Computed values

Cu (space group Fm-3m), randomly distributed substitutional W on Cu sites, concentration of 2.9 per 100 host sites by DFT (PBEsol) → closest W···W contact 2.43 Å, minimum interatomic distance r<sub>min</sub> for W-Cu pairs 2.52 Å, closest Cu···Cu contact 2.44 Å
Al<sub>2</sub>Cu (space group I4/mcm), randomly distributed substitutional W on Al sites, concentration 4% on the aluminum sublattice, 2.9 per 100 sites overall by DFT (PBEsol) → closest W···W contact 3.29 Å, minimum interatomic distance r<sub>min</sub> for W-Cu pairs 2.64 Å, minimum interatomic distance r<sub>min</sub> for W-Al pairs 2.54 Å, closest Cu···Cu contact 2.34 Å, minimum interatomic distance r<sub>min</sub> for Cu-Al pairs 2.45 Å, closest Al···Al contact 2.59 Å